Computed values

FeIrNi6 [P4/mmm] / HSE06 hybrid DFT / D(E) averaged from about 0.2 eV below to about 0.2 eV above E_F: 0.369 states/eV per atom / spin polarization ratio near the Fermi energy: -59.67 % / highest spin moment of any atom: 3.543 μ_B
PdPt2NiGe2 [P3m1], under 4.5 GPa / LAK / D(E) averaged from about 0.2 eV below to about 0.2 eV above E_F: 0.355 states/eV per atom
Pd2Si [P63/mmc], at 10 GPa / TPSS / D(E) averaged from about 0.2 eV below to about 0.2 eV above E_F: 0.421 states/eV per atom
CrZr2NbN4 [C2/m] / DFT (PBEsol) / D(E) averaged from about 0.2 eV below to about 0.2 eV above E_F: 0.479 states/eV per atom / spin polarization ratio near the Fermi energy: 21.65 % / highest spin moment of any atom: 2.144 μ_B